compound & space group & method & remark & E$_{form}$ [eV atom⁻¹] \\
\hline
Ag$_{8}$Fe & I4/mmm & SevenNet-l3i5 (machine-learned potential) & not the ground state & 0.13 \\
Ta$_{3}$PdSi$_{3}$ & C2/m & MACE-MPA-0 (machine-learned potential) & - & -0.47 \\
Tl$_{2}$Ti$_{2}$O$_{7}$ & C2/m & HSE06 & - & -2.04 \\
CoC$_{4}$N$_{2}$H$_{4}$Br$_{2}$ & Cmmm & SOGGA11 & doubtful: it includes the strain energy of another functional's geometry & 0.05 \\
CsKGe2P2 & P3m1 & PET-OMat-S (machine-learned potential) & - & -0.27 \\
Mg$_{3}$Zn$_{3}$S$_{4}$Te$_{2}$ & P3m1 & PET-OMat-S (machine-learned potential) & - & -0.85 \\
ZrPd$_{2}$In & P4/mmm & MACE-MPA-0 (machine-learned potential) & - & -0.61 \\
Y6Ga3O2 & I4/mmm & rMS-RPBEl & - & -1.38 \\